At the HSE level, the Se_N defect in beta-trisilicon tetranitride (3-coordinate N site, mean N–Si bond length 1.73 Å, spin-only moments 1 μB (charge +2) and 0 μB (charge +1), charge +1 in a higher-lying local minimum) (remark: such barriers missed their lab check, and real ones can be far lower) shows a classical hole capture barrier at charge +1 from the configuration coordinate diagram of 0.05 eV and a hole capture barrier from Marcus theory (initial charge state +1) of 0.06 eV.

According to RPBE//rev-vdW-DF2, the reaction [NiCl2]2(g) + 4 Si2Cl6(g) → Ni2Si(s) + 7 SiCl4(g) (remark: this method missed its lab check, putting depositions too far uphill) has a reaction energy (electronic) of -6.01 eV, a ΔrG at 200 °C, pi = 1 bar for every gas of -6.66 eV, a ΔrG at 300 °C, pi = 1 bar for every gas of -6.76 eV and a ΔrG at 400 °C, pi = 1 bar for every gas of -6.86 eV.

According to PBEsol on HSE06 geometries, the Vac_O defect in m-zirconium oxide (charge -1, spin 1/2, on the O site with 4 Zr at a mean 2.21 Å, about C1 symmetry, nucleus: Zr with 6 O at 2.11 to 2.22 Å, 3.31 Å from the atom with the most spin) has a spin density integrated over the atom's Voronoi cell of 0.175 electrons.

According to r2SCAN+rVV10, the reaction TiCl4 → TiCl3* + Cl* on amorphous Al2O3 with 7.2×10¹⁴ OH/cm² (supercell area of 1.11 nm²) (remark: not checked against measurements; one patch of a glass that a learned potential made; other bonds change too; the slab has a lower form) has an energy of the adsorbed products relative to the separated reactants of -1.34 eV.

At the r2SCAN+rVV10 level, the reaction BCl3 → BCl2* + Cl* on dried a-SiO2 with strained, exposed Si sites and 1.4 free OH/nm² (supercell area of 1.45 nm²) (remark: one patch of a glass that a learned potential made; the slab has a lower form) shows a net Bader charge of the reacting Si atom at the TS of 3.34 e, a net Bader charge of the reacting O atom at the TS of -1.62 e, a net Bader charge of the reacting B atom at the TS of 2.12 e and a net Bader charge of the reacting Cl atom at the TS of -0.72 e.

According to HSE06 ΔSCF on r2SCAN geometries, the Se_C defect in diamond (carbon) (charge +2, atom: C with 3 C at 1.52 Å and 1 Se at 1.78 Å, 1.8 Å from the defect) (remark: such values missed their lab check) has a C 1s XPS chemical shift relative to the defect-free host of 2.67 eV.

According to r2SCAN with HSE06 band edges, the Co_Zn defect in zinc-blende ZnSe (Δμi = 0 for all elements, relative to the elemental phases) (remark: not checked against measurements) has a defect formation energy with EF halfway between the VBM and CBM of 1.09 eV and a thermodynamically stable charge state at EF = E_VBM + Eg/2 of 0.00 e.

At the r2SCAN on r2SCAN+rVV10 geometries level, a C atom (bonded to 3 H and N; one of 8 alike) of intact adsorbed Ti(NMe2)4 on clean amorphous InGaZnO4 (θ = 0.86 nm⁻²) (remark: one small patch, and a learned potential made the glass; at best metastable, as a reacted form is lower) shows a ground-state q_Bader(C) of 0.29 e, a Q_Bader of C (final state, incl. core-hole charge) of -0.80 e, an extra electrons in the adsorbate's Bader volumes with the core hole relative to the ground state (overestimate of charge transfer) of 0.14 and a highest minus lowest initial-state C 1s core-level shift (CLS) among like atoms of 0.49 eV.

According to HSE06 on r2SCAN geometries, one Al interstitial in hydrogenated amorphous silicon carbide, a-SiC:H, at 42% H (for q = 0, averaged over cells with only the lowest-energy site of each counted) (remark: not checked against measurements; the glass is a bond-switching model) has an E_sol vs. isolated Al atom of -1.98 eV.

According to r²SCAN, an O atom (bonded to 1 In, 1 Ga and 2 Zn; 3.16 Å from the defect) at an O vacancy holding one H (charge +1; as H on metal; the missing O was bonded to 1 In, 1 Ga and 2 Zn; nearest metals Zn at 1.9 Å, Zn at 1.9 Å, In at 2.3 Å, Ga at 2.9 Å and Ga at 3.6 Å) in a-InGaZnO (In:Ga:Zn = 1:1:2) (remark: not checked against measurements; a learned potential made the glass; without the cell's charged background, about 0.2 eV higher per unit of positive charge; with the core hole its sign may differ) has an initial-state O 1s core-level binding energy shift relative to the O average in the defect-free film of -0.01 eV and an initial-state oxygen 1s core-electron binding energy minus that of the same atom without the defect of -0.11 eV.

According to r2SCAN+rVV10//rev-vdW-DF2, CH3NH adsorbed on Mo(111) (remark: the same calculation in rev-vdW-DF2 missed its lab check) has a formation energy (gas-phase references: CH4, NH3, H2) of -0.35 eV.

At the HSE06 ΔSCF on r2SCAN geometries level, an In atom (neighbours O at 2.08, 2.12, 2.18 and 2.31 Å; H at 1.80 Å; nearest metal In at 3.17 Å; 1.8 Å from the defect) at an O vacancy holding one H (charge -1; as H on metal; the missing O was bonded to 4 In; nearest metals In at 2.2 Å, In at 2.4 Å, In at 2.5 Å, In at 2.6 Å and In at 2.6 Å) in a-InGaZnO (In:Ga:Zn = 10:1:1) (remark: not checked against measurements; a learned potential made the glass; it may ionize in a larger cell; metals trap two of the electrons, and in HSE06 such forms are almost never as stable as charge +1; without the cell's charged background, about 0.2 eV higher per unit of positive charge) shows an In 3d core-level binding energy shift relative to the In average in the defect-free film of 0.20 eV.

At the r2SCAN-D4//rev-vdW-DF2 level, the sublimation 1/2 Hf2(hmds)2(NMe2)4Cl2(s) → HfC10ClH30N3Si2(g) (molecular crystal, space group C2/c, 2 formula units per primitive cell) (remark: the same calculation in rev-vdW-DF2 missed its lab check on differences between like compounds) shows a ΔE_sub (static, no vibrations) of 107.3 kJ/mol and a subl. enthalpy (298 K, ΔE_static − 2RT approximation) of 102.3 kJ/mol.

At the transition-state theory on optB88-vdW//r2SCAN+rVV10 level, tetrakis(dimethylamido)hafnium adsorbed on a full inhibitor layer of trimethoxy(propyl)silane (bound by Si(nPr)(OMe)3 → SiC6H15O3* + ½ H2; 1.9 per nm²), less one molecule per cell, on clean (0001) surface of ruthenium (1.57 nm² surface unit cell, gas-phase pressure of 10 Pa) (remark: not checked against measurements; with estimated vibrations) shows a log10 of the equilibrium site occupancy (fraction of sites) by the intact molecule at 250 °C, neglecting reactions of -3.1.

According to LDA, rock-salt MgO with 2 Be for Mg in 16 formula units (one quasi-random cell, (111) film at +1% biaxial strain, space group P1, pseudocubic axes a ≤ b ≤ c) (remark: the same calculation in r2SCAN+rVV10 missed its lab check; r2SCAN+rVV10 missed a lab check of how strain shifts anatase's soft mode) has an ω_soft (E ∥ a) of 398 1/cm, a b-axis soft-mode frequency of 445 1/cm, an ω_soft (E ∥ c) of 395 1/cm, a fraction of the a-axis ionic permittivity due to the soft mode of 0.10, a fraction of the b-axis ionic permittivity due to the soft mode of 0.23 and a Δε_soft/ε_ion along c of 0.29.

At the binary-encounter-Bethe (BEB) theory on Hartree-Fock orbitals with an ωB97M-V threshold level, gaseous CoHCl2 (name: dichlorohydridocobalt) (remark: not checked against measurements; Hartree-Fock's electronic state may differ from DFT's) shows a maximum total electron-impact ionization cross section of 9.26 Å² and an electron ionization (EI) cross-section peak energy of 76 eV.

At the GGA-PBEsol level, monoclinic (P21/c) ZrO2 with Al on 12.5% of the cation sites and compensating vacancies on 3.12% of the O sites, with the dopants filling adjacent cation planes in turn, normal to the polar phase's a axis (σ = 0, Zr28Al4O62 supercell) shows a ⟨ε^S⟩, static relative permittivity of 19.8, a lowest principal clamped static permittivity ε^S of 16.4, an ε2^S (static, ε1^S ≤ ε2^S ≤ ε3^S, principal values) of 20.7 and a largest principal static relative permittivity ε^S of 22.3.

According to transition-state theory on rev-vdW-DF2//r2SCAN+rVV10 (no better than guessing on published processes), the initial uptake of tetrakis(tert-butoxo)hafnium with no inhibitor on bare W(110) surface versus an amorphous Si3N4 surface with 4.3 NH2 per nm² and 4.3 NH per nm² (P_prec = 10 Pa) (remark: this method missed its lab check on sticking probabilities; first steps on ideal surfaces, not a film's selectivity; one patch of a glass that a learned potential made; the slab has a lower form; this approach missed its lab check on selectivity; uptake on W(110) may be too high) has a log10 of the ratio of the uptake rate on W(110) to that on Si3N4 at 150 °C of 3.1, a log10 of the ratio of the uptake rate on W(110) to that on Si3N4 at 250 °C of 4.6 and a log10 of the ratio of the uptake rate on W(110) to that on Si3N4 at 350 °C of 5.6.

According to TASK on r2SCAN+rVV10 geometries, a shorted capacitor of wurtzite AlN (0001) between Rh(111) electrodes (8 cation planes thick, fcc Rh strained to fit the film, abrupt single-domain model) (remark: the same calculation in r2SCAN+rVV10 missed its lab check; includes any change in the interface's bonding) has a ΔφBn on switching P from pointing toward the electrode to pointing away from it of 0.10 eV.

At the r²SCAN level, an O atom (bonded to 1 Al at 1.84 Å, 1 Hf at 1.95 Å and 1 Ti at 2.07 Å; 1.3 Å outside the electrode's outer plane) in a stack of amorphous HfO2 layer between (001)-oriented Ti3AlC electrodes (remark: one small model of the interface; the stack's own moments are left out) shows a q_Bader(O) in the ground state of -1.45 e.

According to PBE0-D3(BJ)//ωB97X-D3(BJ), gaseous TeMe(NHMe) (name: methyl(methylamido)tellurium) (remark: not checked against measurements; the ion is at best metastable) has an EA (adiabatic) of 0.10 eV and a vertical electron detachment energy of the anion of 1.24 eV.

At the r2SCAN-D4//ωB97X-D3(BJ) level, gaseous B(SH)3 (name: tris(sulfanyl)borane) (remark: not checked against measurements) shows a vertical ionisation energy (VIE) of 9.45 eV and an adiabatic ionization energy of 9.37 eV.

At the HISS level, the Co_Ge defect in diamond-cubic germanium (space group Fd-3m, No. 227) (total magnetic moment 0 μB for q = +1 and 1 μB for q = 0) (remark: may be a broken-symmetry spin state; one charge would lose its carrier to a band; this level is far from its measurements; such values missed their lab check) shows a relaxation energy in charge state +1, from the equilibrium geometry of charge state 0 of 0.05 eV, an electron–phonon coupling strength (Huang–Rhys factor) in charge state +1, from the geometry of charge state 0 of 2.4, an effective phonon frequency ħΩ for charge state +1 in the +1/0 configuration coordinate diagram of 19 meV, a relaxation energy in charge state 0, from the equilibrium geometry of charge state +1 of 0.05 eV, an electron–phonon coupling strength (Huang–Rhys factor) in charge state 0, from the geometry of charge state +1 of 2.5 and an effective phonon frequency ħΩ for charge state 0 in the +1/0 configuration coordinate diagram of 20 meV.

According to transition-state theory on optB88-vdW//r2SCAN+rVV10, the reaction Mo(CO)6 → Mo(CO)5* + CO on a-WO3 surface (4.1 OH nm⁻²) representing the native oxide of tungsten (1.46 nm² surface unit cell, gas-phase pressure of 10 Pa) (remark: r2SCAN+rVV10 missed its lab check on sticking probabilities; an approximate top, which may be no true saddle; one patch of a glass that a learned potential made) has a log10 of the net rate per site in s⁻¹ at 150 °C, ignoring competing reactions of -6.1, a log10 of the net rate per site in s⁻¹ at 250 °C, ignoring competing reactions of -4.9, a log10 of the net rate per site in s⁻¹ at 350 °C, ignoring competing reactions of -4.1 and a log10 of the net rate per site in s⁻¹ at 450 °C, ignoring competing reactions of -3.4.

According to HISS + transition-state theory with r2SCAN prefactors, interstitial H in amorphous In-Ga-Zn-O with an In:Ga:Zn atomic ratio of 1:2:1 (average of all samples) (remark: a learned potential made the glass; the activation energy is too high, to judge by measurements) has an activation energy Ea for diffusion of the defect with charge +1 between 100 and 400 °C of 1.33 eV.

At the r2SCAN on r2SCAN+rVV10 geometries level, intact adsorbed hexafluorobutadiene on bare Cu(111) (coverage 1.14 per nm²) shows a work function after adsorption of 5.44 eV.

At the HSE level, LaI2 (space group I4/mmm) (r2SCAN structure) (remark: without dispersion, so weakly bound layers or chains may lie too far apart) shows a product of bulk resistivity and electron mean free path for current along a, with constant mean free path of 28.2 ×10⁻¹⁶ Ω m², a (ρ₀λ)_c, constant mean free path of 1310 ×10⁻¹⁶ Ω m² and a ρλ product (constant mean free path, from the direction-averaged conductivity) of 41.9 ×10⁻¹⁶ Ω m².

According to r2SCAN with a full core hole, an O atom (of a hydroxyl; neighbours Zn at 2.07 Å (which has 4 O), In at 2.12 Å (5 O); H at 0.981 Å; 0.98 Å from the defect) at interstitial H (charge +1; as a hydroxyl; nearest metals Zn at 2.4 Å, In at 2.7 Å, In at 2.7 Å, In at 2.7 Å and Ga at 3.4 Å) in a-InGaZnO (In:Ga:Zn = 3:1:2) (remark: such values missed their lab check; a learned potential made the glass) has an E_onset(with defect) − E_onset(without defect) for the same atom's O K-edge absorption of 2.27 eV and a centre-of-gravity shift of the O K-edge absorption spectrum with respect to the same atom in the defect-free cell of 1.15 eV.

At the PBEsol on r2SCAN+rVV10 geometries level, Ta in place of Hf paired with N in place of O at the 180° domain wall on (010) in polar orthorhombic (Pca21) Hf0.5Zr0.5O2 (tetragonal pattern maintained, in-register polar layers, cation planes alternating along the c axis, defect charge 0, sites (0, 0, 0) and (0.25, -0.25, 0.25) in nonpolar parent coordinates, O site with CN = 3, DW area per defect 53 Å², DW motion keeping each O in its cation tetrahedron) (remark: not checked against measurements; the wall slides freely from some places) shows a ΔE_barrier for the DW to pass the defect, overall, easier direction of 0.262 eV and an overall activation energy for the domain wall to cross the defect, harder direction of 0.653 eV.

According to r2SCAN+rVV10, a P4mm PbTiO3(001) slab between two MoO2-terminated SrMoO3(001) electrodes held at the same potential (PbO-terminated film of 17 cation planes, cubic perovskite SrMoO3 electrodes coherently strained to the film, sharp interfaces, monodomain) (remark: not checked against measurements; carriers spilled into the film in r2SCAN+rVV10, so barriers and fields reflect a pinned band edge, not the interface) has a zero-field polarization along the film normal for the mid-film geometry of 70.3 μC/cm2.

At the transition-state theory on optB88-vdW//r2SCAN+rVV10 level, the reaction O-[C4H12NSi]* + HfCpCl3 → O-Hf(C5H5)Cl2* + [C4H12NSi]Cl (HfCpCl3 = trichloro(cyclopentadienyl)hafnium) at a full inhibitor layer of bis(dimethylamino)dimethylsilane (bound by SiMe2(NMe2)2 + H* → SiC4H12N* + C2H7N; 1.7 per nm²), less one molecule per cell, on amorphous HfO2 with 6.7 OH per nm² (1.19 nm² cell, gas at 10 Pa) (remark: not checked against measurements; one patch of a glass that a learned potential made; with estimated vibrations) shows a log10(k/s⁻¹) from the adsorbed state at 250 °C of -8.9.

According to r²SCAN, Ca-doped wurtzite ZnO with Ca on 8.33% of cation sites ((0001) film, biaxial strain ε = -2%, one quasi-random cation arrangement in a Zn44Ca4O48 cell) (remark: not checked against measurements) has a cell parameter a of 3.216 Å and a c of 5.343 Å.